[r²SCAN] Rb2PdCd2Cl8 (C2/m, No. 12): mean clamped-ion dielectric constant = 3.218, n_avg (long-wavelength limit, mean over directions) = 1.794